Task: estimate the r2SCAN result for La5Rh2Pt2 [Cmce].
Answer: volume-normalized absorption cross section of a small nanosphere in water (400–700 nm) 16 μm²/μm³ and volume-normalized absorption cross section of a small nanosphere in water (700–1350 nm) 4.8 μm²/μm³

Q: What does r2SCAN give for LaNiRhGaSn [P4/nmm]?
A: The volume-normalized absorption cross section of a small nanosphere in water (400–700 nm) is 21 μm²/μm³ and the volume-normalized absorption cross section of a small nanosphere in water (700–1350 nm) is 6.9 μm²/μm³.

Q: What does r2SCAN give for CaAuAs [P63/mmc]?
A: The volume-normalized absorption cross section of a small nanosphere in water (400–700 nm) is 11 μm²/μm³ and the volume-normalized absorption cross section of a small nanosphere in water (700–1350 nm) is 2.8 μm²/μm³.

Task: estimate the r2SCAN result for LaRhPN [P4/nmm].
Answer: volume-normalized absorption cross section of a small nanosphere in water (400–700 nm) 11 μm²/μm³ and volume-normalized absorption cross section of a small nanosphere in water (700–1350 nm) 9.7 μm²/μm³

Task: estimate the r2SCAN result for Mg2AuZn [Cmcm].
Answer: volume-normalized absorption cross section of a small nanosphere in water (400–700 nm) 9.1 μm²/μm³ and volume-normalized absorption cross section of a small nanosphere in water (700–1350 nm) 2.4 μm²/μm³

Q: What does r2SCAN give for RuAuAl2 [P4/mmm]?
A: The volume-normalized absorption cross section of a small nanosphere in water (400–700 nm) is 19 μm²/μm³ and the volume-normalized absorption cross section of a small nanosphere in water (700–1350 nm) is 6.4 μm²/μm³.

Q: What does r2SCAN give for Mg3RhAg2 [P-3m1]?
A: The volume-normalized absorption cross section of a small nanosphere in water (400–700 nm) is 21 μm²/μm³ and the volume-normalized absorption cross section of a small nanosphere in water (700–1350 nm) is 2.9 μm²/μm³.

Q: What does r2SCAN give for Ti2SbP [P63/mmc]?
A: The volume-normalized absorption cross section of a small nanosphere in water (400–700 nm) is 12 μm²/μm³ and the volume-normalized absorption cross section of a small nanosphere in water (700–1350 nm) is 5.6 μm²/μm³.

Task: estimate the r2SCAN result for Ca3ZnAl4 [Pmmn].
Answer: volume-normalized absorption cross section of a small nanosphere in water (400–700 nm) 15 μm²/μm³ and volume-normalized absorption cross section of a small nanosphere in water (700–1350 nm) 4.3 μm²/μm³

Task: estimate the r2SCAN result for La2Pd4GaSn3 [P-4m2].
Answer: volume-normalized absorption cross section of a small nanosphere in water (400–700 nm) 27 μm²/μm³ and volume-normalized absorption cross section of a small nanosphere in water (700–1350 nm) 6.8 μm²/μm³

Q: What does r2SCAN give for Sr2AuIn7 [P-4m2]?
A: The volume-normalized absorption cross section of a small nanosphere in water (400–700 nm) is 12 μm²/μm³ and the volume-normalized absorption cross section of a small nanosphere in water (700–1350 nm) is 4.8 μm²/μm³.

Q: What does r2SCAN give for AgAuIn2O4 [P-6m2]?
A: The volume-normalized absorption cross section of a small nanosphere in water (400–700 nm) is 0.56 μm²/μm³ and the volume-normalized absorption cross section of a small nanosphere in water (700–1350 nm) is 0.07 μm²/μm³.

Task: estimate the r2SCAN result for TaNb5C6 [C2/m].
Answer: volume-normalized absorption cross section of a small nanosphere in water (400–700 nm) 21 μm²/μm³ and volume-normalized absorption cross section of a small nanosphere in water (700–1350 nm) 5.8 μm²/μm³

Task: estimate the r2SCAN result for La2Pt3Al4Ge [P-4m2].
Answer: volume-normalized absorption cross section of a small nanosphere in water (400–700 nm) 20 μm²/μm³ and volume-normalized absorption cross section of a small nanosphere in water (700–1350 nm) 5.4 μm²/μm³

Q: What does r2SCAN give for Ba3Mg2Al7 [R-3m]?
A: The volume-normalized absorption cross section of a small nanosphere in water (400–700 nm) is 14 μm²/μm³ and the volume-normalized absorption cross section of a small nanosphere in water (700–1350 nm) is 4.4 μm²/μm³.

Q: What does r2SCAN give for Mg3Rh2Pd [Cmmm]?
A: The volume-normalized absorption cross section of a small nanosphere in water (400–700 nm) is 22 μm²/μm³ and the volume-normalized absorption cross section of a small nanosphere in water (700–1350 nm) is 6.3 μm²/μm³.